Simulation summary

hybrid DFT (HSE06) gives Hf2Rh6C in Fm-3m a density of states within about 0.2 eV of the Fermi energy of 0.531 states/eV per atom.
DFT (r2SCAN) predicts that BaCaBeSb₂ in #36 (-1.6% biaxial strain parallel to (100)) has a volume of 29.5 A^3/atom.
HSE06+D3(BJ) predicts that As₄S₅ in #11 has a computed band gap E_g of 2.37 eV.
hybrid DFT (HSE06) predicts that Zn₃SnO in #221 (remark: without LO-TO splitting) has a top zone-centre optical mode of 232 cm-1.
DFT-PBEsol gives CuPtSn₈ in #21 a volume of 23.4 A^3/atom.
DFT-PBEsol predicts that SrRh₂Ge₂ in #139 has a density of states within about 0.2 eV of the Fermi energy of 0.316 states/eV per atom, an intraband plasma frequency ω_p (isotropic average) of 4.054 eV, a Drude plasma frequency for light polarized in the basal plane of 3.501 eV, an intraband plasma frequency ω_p (E ∥ c) of 4.978 eV, a ⟨ρλ⟩ (orientational average) of 19.89 10⁻¹⁶ Ω m² and an in-plane ρλ product of 23.34 10⁻¹⁶ Ω m².
SOGGA gives In2SnPb in I-4m2 (-1% uniaxial strain along [010]) a computed band gap E_g of 0.00 eV.
DFT (r2SCAN) predicts that Ba₂SrLa₃N₃O₃ in #8 has a static relative permittivity of 48.6.